When a short-circuited RuAl(110)/HfO2(001)/RuAl(110) capacitor with a ferroelectric Pca2_1 film (8 cation planes thick, CsCl-type RuAl strained to fit the film, abrupt single-domain model, polarization counted from cubic fluorite, polarized from bottom to top, with one O moved from the film's outermost layer into the electrode at the top interface, one per 79 Å², neutral cell, planes counted from the interface that the polarization points away from) is calculated with r2SCAN+rVV10 (remark: not checked against measurements), the defect-induced band shift relative to the Fermi level in cation plane 7 is -0.29 eV and the defect-induced band shift relative to the Fermi level in cation plane 8 is -0.23 eV.
When a short-circuited TiN(111)/Al0.67Sc0.33N(0001)/TiN(111) capacitor with a wurtzite film and Ti-terminated electrodes (8 cation planes thick, ordered alloy with zigzag chains of the rarer cation, rock-salt TiN strained to fit the film, abrupt single-domain model, polarized from bottom to top, with one added N atom in the layer of cation plane 3 from the bottom, one per 55 Å², neutral cell, planes counted from the interface that the polarization points away from) is calculated with r2SCAN+rVV10 (remark: not checked against measurements; the electrode is strained by up to 5.6%), the defect-induced band shift relative to the Fermi level in cation plane 7 is 0.15 eV and the defect-induced band shift relative to the Fermi level in cation plane 8 is 0.07 eV.